BaTe3 (P-421m) by r2SCAN+rVV10 → density 6.16 g/cm³, energy above competing phases -10 meV/atom, cohesive energy 3.52 eV/atom